First-principles data

A neutral Gd vacancy (site 4 of 4) in Sr3Gd4O9 (space group R3) (32-atom cell) was studied in r²SCAN, where its net spin moment of the cell equals 46 μB and its largest spin moment on one atom equals 6.761 μB. Mo replacing Ta ($\mathrm{Mo_{Ta}}$) in orthorhombic Ta$_{2}$O$_{5}$ (space group Cmmm) (25% Mo doping) was studied in optB88-vdW, where its net spin moment of the cell equals 0.920 μB and its largest spin moment on one atom equals 0.678 μB. Sb replacing Zn ($\mathrm{Sb_{Zn}}$) in rhombohedral La$_{2}$ZnCrO$_{6}$ (space group R$\bar{3}$) (1 out of 4) was studied in vdW-DF-cx+U, where its net spin moment of the cell equals 11 μB and its largest spin moment on one atom equals 2.699 μB. Within r²SCAN, a neutral Ga-on-As antisite defect ($\mathrm{Ga_{As}}$) (site 1 of 4) in triclinic GaAl$_{7}$P$_{4}$As$_{4}$ (space group P1) (supercell of 32 atoms) (remark: doubtful: the moment doesn't fit the electron count, so bands are partly filled on this k-mesh) is found to have a net spin moment of the cell of 1.164 μB and a largest spin moment on one atom of 0.169 μB. Within r²SCAN+rVV10, Fe replacing Mn ($\mathrm{Fe_{Mn}}$) in rhombohedral MnCr$_{2}$SnO$_{6}$ (space group R3) (1 out of 4) is found to have a net spin moment of the cell of 5 μB and a largest spin moment on one atom of 4.248 μB. Within r²SCAN, Ti replacing Zn ($\mathrm{Ti_{Zn}}$) in tetragonal Cu$_{2}$ZnGeTe$_{4}$ (space group I$\bar{4}$2m) (1 out of 4) (remark: doubtful: the moment doesn't fit the electron count, so bands are partly filled on this k-mesh) is found to have a net spin moment of the cell of 0.520 μB and a largest spin moment on one atom of 0.641 μB. N replacing O ($\mathrm{N_{O}}$) (3-fold site) in monoclinic LiH$_{3}$O$_{2}$ (space group C2/m) (1 out of 16) was studied in MS2, where its net spin moment of the cell equals 1 μB and its largest spin moment on one atom equals 0.322 μB. A neutral Mn-on-Mg antisite (site 2 of 2) in MgMnO2 (space group P21/m) (32-atom cell) was studied in r²SCAN, where its net spin moment of the cell equals 5 μB and its largest spin moment on one atom equals 4.466 μB. Within PBEsol, Hg substituting for Al in BaAlBO3F2 (space group P-62c) (1 in 6) is found to have a net spin moment of the cell of 1 μB and a largest spin moment on one atom of 0.123 μB. Si replacing Al ($\mathrm{Si_{Al}}$) in tetragonal K$_{2}$AlH$_{5}$ (space group P4/mmm) (1 out of 4) was studied in r²SCAN+rVV10 (remark: doubtful), where its net spin moment of the cell equals 0.407 μB and its largest spin moment on one atom equals 0.011 μB. N substituting for O (next to 4 Mg and 2 Zn) in MgZnO2 (space group P2/m) (1 in 16) was studied in LDA, where its net spin moment of the cell equals 0.998 μB and its largest spin moment on one atom equals 0.543 μB. N replacing O ($\mathrm{N_{O}}$) (site 1 of 3) in monoclinic IrS$_{2}$O$_{8}$ (space group C2/m) (1 out of 24) was studied in r²SCAN+D3(BJ)-ATM, where its net spin moment of the cell equals 4 μB and its largest spin moment on one atom equals 0.631 μB. Within r²SCAN, N substituting for O (site 1 of 2) in AcCd2BiO6 (space group R3) (1 in 18) is found to have a net spin moment of the cell of 1 μB and a largest spin moment on one atom of 0.771 μB. Mn replacing Zn ($\mathrm{Mn_{Zn}}$) (4-fold site) in tetragonal Zn$_{2}$TiO$_{4}$ (1 out of 8) was studied in PBEsol, where its net spin moment of the cell equals 5 μB and its largest spin moment on one atom equals 3.938 μB. Within HSE06, Rb replacing Ba ($\mathrm{Rb_{Ba}}$) in cubic Ba$_{2}$ZrFeO$_{6}$ (space group Fm$\bar{3}$m) (1 out of 6) (remark: doubtful: the run may have ended in a false, metastable or unconverged electronic or spin state) is found to have a net spin moment of the cell of 7 μB and a largest spin moment on one atom of 2.313 μB. Te replacing Br ($\mathrm{Te_{Br}}$) (4-fold site) in orthorhombic Na$_{2}$FeBr$_{4}$ (space group Cmmm) (1 out of 16) was studied in PBEsol+U, where its net spin moment of the cell equals 17 μB and its largest spin moment on one atom equals 3.771 μB. Within vdW-DF2, Tl replacing Pb ($\mathrm{Tl_{Pb}}$) (site 1 of 2) in orthorhombic Pb$_{3}$O$_{4}$ (space group Pbam) (16.7% Tl doping) (remark: doubtful) is found to have a net spin moment of the cell of 0.001 μB and a largest spin moment on one atom of 0.000 μB. Pt substituting for Zn in kesterite Cu2ZnGeS4 (space group I-4) (1 in 5) was studied in PBEsol (remark: doubtful), where its net spin moment of the cell equals 0.266 μB and its largest spin moment on one atom equals 0.068 μB. W replacing Zn ($\mathrm{W_{Zn}}$) in hexagonal ZnSe (1 out of 18) was studied in LDA (remark: doubtful: the moment doesn't fit the electron count, so bands are partly filled on this k-mesh), where its net spin moment of the cell equals 2.482 μB and its largest spin moment on one atom equals 1.670 μB. Within HISS, Cl replacing S ($\mathrm{Cl_{S}}$) (next to 1 Hf and 2 V) in a sheet of Hf$_{2}$VS$_{4}$Te$_{2}$ (1 out of 12) (remark: doubtful) is found to have a net spin moment of the cell of 6 μB. Within EV93, a neutral Al-on-As antisite (site 1 of 6) in In2Al5As6Sb (space group Cm) (42-atom cell) (remark: doubtful: the moment doesn't fit the electron count, so bands are partly filled on this k-mesh) is found to have a net spin moment of the cell of 1.453 μB and a largest spin moment on one atom of 0.115 μB. Within BEEF-vdW, Bi replacing Mn ($\mathrm{Bi_{Mn}}$) in hexagonal FrMnCl$_{3}$ (space group P6$_{3}$/mmc) (1 out of 6) is found to have a net spin moment of the cell of 24 μB and a largest spin moment on one atom of 4.469 μB. O replacing N ($\mathrm{O_{N}}$) (site 2 of 3) in alpha-P$_{3}$N$_{5}$ (space group C2/c) (1 out of 20) was studied in BLYP, where its net spin moment of the cell equals 1 μB and its largest spin moment on one atom equals 0.252 μB. Ge replacing W ($\mathrm{Ge_{W}}$) in tetragonal WO$_{3}$ (space group P$\bar{4}$2$_{1}$m) (1 out of 8) was studied in r²SCAN+rVV10, where its net spin moment of the cell equals 1.999 μB and its largest spin moment on one atom equals 0.824 μB. A neutral Te-on-Cl antisite defect ($\mathrm{Te_{Cl}}$) in vacancy-ordered double perovskite Cs$_{2}$TeCl$_{6}$ (space group Fm$\bar{3}$m) (supercell of 36 atoms) was studied in r²SCAN, where its net spin moment of the cell equals 1 μB and its largest spin moment on one atom equals 0.460 μB. Li replacing Ge ($\mathrm{Li_{Ge}}$) in argutite (GeO$_{2}$) (1 out of 8) was studied in PBEsol+SOC (remark: doubtful: the moment doesn't fit the electron count, so bands are partly filled on this k-mesh), where its net spin moment of the cell equals 2.655 μB, its largest spin moment on one atom equals 0.289 μB and its largest orbital moment on one atom, in size equals 0.004 μB. A neutral Pd vacancy in PdZnF4 (space group I-4) (24-atom cell) was studied in PBEsol (remark: doubtful), where its net spin moment of the cell equals 2 μB. Within SCAN+rVV10, a neutral missing H atom ($\mathrm{v_{H}}$) in trigonal Rb$_{2}$MgFeH$_{6}$ (space group P$\bar{3}$m1) (supercell of 60 atoms) is found to have a net spin moment of the cell of 1 μB and a largest spin moment on one atom of 1.343 μB. A neutral S-on-Pb antisite defect ($\mathrm{S_{Pb}}$) (site 1 of 2) in orthorhombic Pb$_{3}$SnS$_{4}$ (space group Amm2) (supercell of 24 atoms) was studied in rev-vdW-DF2, where its net spin moment of the cell equals 1.998 μB and its largest spin moment on one atom equals 0.552 μB. Within LDA, Al replacing Ge ($\mathrm{Al_{Ge}}$) (next to 1 S) in orthorhombic Ge$_{2}$STe (space group Pmc2$_{1}$) (1 out of 16) (remark: doubtful) is found to have a net spin moment of the cell of 0.000 μB and a largest spin moment on one atom of 0.000 μB. Within rVV10, a neutral In-on-Se antisite (site 4 of 4) in In3Se2S (space group P3m1) (48-atom cell) (remark: doubtful: the moment doesn't fit the electron count, so bands are partly filled on this k-mesh) is found to have a net spin moment of the cell of 0.555 μB and a largest spin moment on one atom of 0.072 μB. Within PBEsol, a neutral B interstitial defect ($\mathrm{B_{i}}$) in tetragonal Co$_{3}$Pd (space group P4/mmm) (supercell of 32 atoms) (remark: doubtful) is found to have a net spin moment of the cell of 41.22 μB.